Simulation summary

- the reaction Rh(hfac)* + O* → Rh* + CF3C(O)2CHC(CF3)O* on Rh(111), hfac: hexafluoroacetylacetonate: harmonic transition-state theory on RPBE//rev-vdW-DF2 (remark: the saddle is only one stage's, and another may be higher; DFT didn't follow the whole path) log10 of the forward rate constant in s⁻¹ (200 °C, per site at unit coverages) -1.9, log10 of the forward rate constant in s⁻¹ (300 °C, per site at unit coverages) 0.7, log10 of the forward rate constant in s⁻¹ (400 °C, per site at unit coverages) 2.5, log10 of the backward rate constant in s⁻¹ (300 °C, per site at unit coverages) 9.1
- gaseous dmbd⁺, doublet, cation of: 2,3-dimethyl-1,3-butadiene: ωB97X-D3(BJ) shortest C-H bond length 1.092 Å, longest C-H bond length 1.102 Å, shortest C-C bond length 1.390 Å, longest C-C bond length 1.498 Å
- 4-atom Cu cluster on bare Si0.5Ge0.5(100), with buckled dimers (p(2×2)), lowest-lying isomer found, unreacted with the support: r²SCAN+rVV10 (remark: this method missed its lab check) binding energy per atom against isolated adatoms (positive if bound) 0.42 eV, energy per atom relative to the bulk metal 0.64 eV, binding energy per atom against free atoms (positive if bound) 3.50 eV, energy to split into adsorbed clusters of 2 and 2 atoms 0.63 eV
- surface reaction Si2H6_ads → SiH3SiH2_ads + H_ads on Mo(110) with 10.7 × 10¹⁴ cm⁻² of preadsorbed Si, 1.12 nm² of surface per periodic cell: rev-vdW-DF2 (remark: not checked against measurements) reaction energy (each species adsorbed separately) -1.12 eV
- cubic RhAl [Pm-3m, no. 221], Ni substituting for Al (Ni_{Al}): GGA-PBEsol (remark: not checked against measurements; it's magnetic in only some functionals) formation energy relative to that of Ni's most stable site (extreme Rh-rich limit, where a native defect costs no energy) 0.00 eV, formation energy relative to that of Ni's most stable site (extreme Al-rich limit, where a native defect costs no energy) 2.09 eV, formation energy relative to that of Ni's most stable site (chemical potentials midway between their two extremes) 0.25 eV
- Si(100)-(2×1), with one Cl on each dimer atom, etch step (*Si)2SiCl2 + Cl(g) → (*Si)SiCl3 + *Si• (Cl• breaking the Si-Si back bond; once the site has reacted with 1 Cl2), 1.18 nm² cell: r²SCAN+rVV10 (remark: includes the strain of a crowded layer; the path was followed in a higher electronic state) length of the new Si-Cl bond in the product 2.05 Å
- amorphous SiO2 surface with an OH density of 4.1 nm⁻², etch step (*O)SiF3 + HF(g) → *OH + SiF4(g) (HF breaking the last Si-O back bond; once the site has reacted with 1 HF), site with one Si atom initially bonded to three F (1.56, 1.57, 1.57 Å) and one O (1.59 Å), 1.45 nm² surface cell: ωB97M-V//r²SCAN+rVV10 with a CCSD(T) cluster correction (remark: r2SCAN+rVV10 missed its lab check on barriers; one patch of a glass that a learned potential made; one site of one small amorphous model; the saddle covers only part of the step; the surface is metastable, as it has a lower form) activation barrier (from the adsorbed state) 1.60 eV, transition-state energy (relative to the separated reactants) 0.93 eV, reverse barrier (from the adsorbed products) 1.28 eV
- GaN, In substituting for Ga (In_{Ga}), neutral defects, 1 × 10²⁰ cm⁻³, 300 K, RTA: PBEsol (partly with r²SCAN force constants) + T-matrix and Boltzmann transport (remark: the same calculation in r2SCAN missed its lab check) phonon frequency (below which 50% of the heat is carried) 2.3 THz, phonon mean free path (below which 50% of the heat is carried) 570 nm
- wurtzite GaN with Zn on 16.7% of the cation sites and Nb on 8.33% of the cation sites, stress-free, one quasi-random Ga36Zn8Nb4N48 cell: r²SCAN+rVV10 effective coordination number of N 3.9, mean bond length of N 1.958 Å
- gas-phase dissociation AlMe2(SiMe3)⁺ → AlMe(SiMe3)⁺ + CH3: ωB97M-V//ωB97X-D3(BJ) (remark: not checked against measurements) dissociation energy at 0 K 1.51 eV
- perovskite-type SrTiO3, (001) epilayer with -3% biaxial strain, sp. gr. I4cm, pseudocubic a ≤ b: LDA (remark: the same calculation in r2SCAN+rVV10 missed its lab check; the cell is polar, so this may be a frozen ferroelectric's response; r2SCAN+rVV10 missed a lab check of how strain shifts anatase's soft mode; omits the quantum motion that keeps real SrTiO3 non-polar) soft-mode frequency along a 186 cm-1, soft-mode frequency along b 186 cm-1, soft-mode frequency along c 175 cm-1, soft-mode share of the ionic permittivity along a 0.24, soft-mode share of the ionic permittivity along b 0.24, soft-mode share of the ionic permittivity along c 0.45
- amorphous HfO2 with 6.7 OH per nm², tetrakis(dimethylamido)hafnium adsorbed on a full inhibitor layer of methanethiol (bound by MeSH + OH* → CH3S* + H2O; 3.3 per nm²), less one molecule per cell,, 1.19 nm² cell: ωB97M-V//r²SCAN+rVV10 (remark: not checked against measurements; one patch of a glass that a learned potential made) molecular adsorption energy (negative if bound) -1.33 eV
- amorphous Al2O3 surface with an OH density of 7.2 nm⁻², reaction [C2H5O]* + Ru(EtCp)2 → EtCp* + [C2H5O]Ru(EtCp) (Ru(EtCp)2 = bis(ethylcyclopentadienyl)ruthenium) at a full inhibitor layer of ethanol (bound by EtOH + OH* → C2H5O* + H2O; 5.4 per nm²), less one molecule per cell,, cell footprint 1.11 nm²: optB88-vdW//r²SCAN+rVV10 (remark: not checked against measurements; a higher saddle may lie on the way; from a constrained structure, not a true saddle; one patch of a glass that a learned potential made; the products lie above the transition state; the slab has a lower form) transition-state energy (relative to the separated reactants) 2.99 eV
- wurtzite Al0.67Sc0.33N with Y on 8.33% of the cation sites, (0001) film at -1% biaxial strain, one quasi-random Al28Sc16Y4N48 cell, lowest unconstrained path found for polarization reversal in 48 formula units: GGA-PBEsol (remark: not checked against measurements) switching barrier 66.9 meV per formula unit
- amorphous InGaZnO4 quenched at 3 K/ps, Zn atom (bonded to 4 O; 3.72 Å from the defect) at an O vacancy holding one H (charge -1; as H on metal; the missing O was bonded to 1 In, 1 Ga and 1 Zn; nearest metals In at 1.7 Å, Ga at 1.8 Å, Zn at 2.1 Å, Zn at 2.8 Å and Ga at 3.1 Å): r²SCAN (remark: such values missed their lab check; a learned potential made the glass; metals trap two of the electrons, and in HSE06 such forms are almost never as stable as charge +1) quadrupole coupling C_Q of ⁶⁷Zn 16.7 MHz, field-gradient asymmetry η 0.85
- gas-phase ion-pair formation e⁻ + Ni(MeCp)H → Ni(MeCp)⁺ + H⁻ + e⁻: B2GP-PLYP-D3(BJ)//ωB97X-D3(BJ) (remark: not checked against measurements; a ground state's spin is unsure) thermochemical threshold energy at 0 K 8.94 eV
- gaseous ICN, name: cyanogen iodide: B2GP-PLYP-D3(BJ)//ωB97X-D3(BJ) vertical ionization energy 10.81 eV, adiabatic ionization energy 10.79 eV
- W(CO)3(NH3)⁺ + CO + 2e⁻ channel in electron ionization of gas-phase W(CO)4(NH3): ωB97M-V//ωB97X-D3(BJ) (remark: not checked against measurements; far from the other functionals) thermochemical threshold energy at 0 K 8.66 eV
- one Co atom on a freestanding ML h-BN membrane with a single B-site vacancy (V_B): RPBE on r²SCAN+rVV10 geometries (remark: the same calculation in r2SCAN+rVV10 missed its lab check) binding energy (at its deepest site, against the free atom, positive if bound) 8.03 eV, energy relative to the free atom (at the transition state for passing through) -6.89 eV, energy relative to an adatom on the pristine sheet (at its deepest site) -8.03 eV, energy relative to an adatom on the pristine sheet (at the transition state for passing through) -6.88 eV
- orthorhombic TiSi2 [Fddd, no. 70], S substituting for Si (S_{Si}), a < b < c: LAK + defect scattering theory (remark: not checked against measurements) residual resistivity in the dilute limit (averaged over directions) 5.31 μΩ cm per at.%
- amorphous Si3N4 with 4.3 NH2 and 4.3 NH per nm², reaction [C2H3O2]* + HfCp(OMe)3 → OMe* + [C2H3O2]Hf(C5H5)(OMe)2 (HfCp(OMe)3 = (cyclopentadienyl)trimethoxohafnium) at a full inhibitor layer of acetic acid (bound by AcOH + NH2* → C2H3O2* + NH3; 4.3 per nm²), less one molecule per cell,, 1.16 nm² cell: r²SCAN+rVV10 (remark: one patch of a glass that a learned potential made; the slab has a lower form) reacting Hf-O distance at the transition state (shorter of two) 2.08 Å, reacting Hf-O distance at the transition state (longer of two) 2.65 Å, reacting O-Si distance at the transition state (shorter of two) 1.77 Å, reacting O-Si distance at the transition state (longer of two) 2.47 Å
- protolytic elimination of HF from IrF6 + HCl to form IrClF5 in the gas phase: ωB97X-D3(BJ) reaction entropy at 298 K and 1 bar 13.9 J/(mol K), zero-point contribution to the reaction enthalpy 3.2 kJ/mol
- m-ZrO2 (111) slab in vacuum (P21/c, 3 cation layers), lateral cell dimensions optimized, as-cut areas used, no adsorbates: r²SCAN+rVV10 (remark: not checked against measurements; the k-mesh can miss a band edge) electron affinity (from the bulk band edge, mean of both faces) 3.09 eV
- bulk Ni [Fm-3m], etch reaction Ni(s) + 2 Hhfac(g) → Ni(hfac)2(g) + H2(g): r²SCAN+rVV10 (remark: a structure isn't fully relaxed; another spin state is close in energy) overall reaction energy per atom removed 0.16 eV
- hydrogenated amorphous silicon carbonitride (a-SiCN:H, 21 at.% H, Si46N32C26H28 cell), reaction Si-N + H2O → Si-OH + H-N of one molecule with one Si-N bond, at one 1.79 Å bond picked for a low transition state and for a low product, with the attacked Si bonded to 1 H and 3 N, and the leaving N to 3 Si at angles of 89° and 120° to the bond, with the molecule beside it, before it reacts: r²SCAN+rVV10 (remark: the glass is a bond-switching model) Bader charge of the attacked Si 2.97 e, Bader charge of the leaving N -2.31 e, Bader charge of the molecule's O -1.27 e, Bader charge of the transferred H 0.61 e
- θ-TaN(0001), with a full layer of NH in the places of the next N: rev-vdW-DF2 (remark: an idealized termination) work function 3.2 eV
- gaseous Si(OH)(OMe)2, name: hydroxodimethoxosilicon: ωB97M-V//ωB97X-D3(BJ) Si 3p share of the extra electron's orbital in the relaxed anion 40 %, Si 3s share of the extra electron's orbital in the relaxed anion 32 %, O 2p share of the extra electron's orbital in the relaxed anion 15 %, H 1s share of the extra electron's orbital in the relaxed anion 4 %, root-mean-square radius of the extra electron's orbital in the relaxed anion 1.7 Å
- CH3C(C)CHC(C)CH3 adsorbed on Ru(0001) precovered with 9.8 O per nm², 1.02 nm² cell: rev-vdW-DF2 shortest bond from adsorbate C to surface Ru 2.00 Å, longest C-C bond length within the adsorbate 1.50 Å
- zinc-blende AlP, Ti substituting for Al (Ti_{Al}), chemical potentials referenced to the elemental phases: HSE (remark: a hybrid suits this metal reservoir poorly; not checked against measurements) formation energy with Fermi level in mid gap 0.63 eV, most stable charge with Fermi level in mid gap 0.00 e, formation energy with Fermi level at valence band top (charge +1) -0.35 eV, formation energy with Fermi level at valence band top (charge 0) 0.63 eV, formation energy with Fermi level at valence band top (charge -1) 2.75 eV
- cubic Al [Fm-3m, no. 225], substitutional As impurity (As_{Al}): r²SCAN + defect scattering theory residual resistivity in the dilute limit 2.20 μΩ cm per at.%
- molecular O2 at an interstitial site in a-Ga-Zn-O (Ga:Zn atomic ratio 1:1), charge -1, as a superoxide ion, with O bonded to Ga at 2.09 Å, and O bonded to Zn at 2.23 Å: r²SCAN (remark: a learned potential made the glass) O-O bond length 1.319 Å, highest harmonic wavenumber of the defect's atoms, with the host held 1186 cm-1, mean Bader charge of that O -0.40 e
- C vacancy near the interface of SiO2 on 4H-SiC(11-20), in 4H-SiC, 6.8 Å from interface 2, site coordinated by 4 Si: HISS (remark: one site in one model; a metastable level in HSE06; the same calculation in HSE06 missed its lab check) transition level above valence band of 4H-SiC (0/-1) 3.20 eV, transition level above valence band of 4H-SiC (-1/-2) 3.09 eV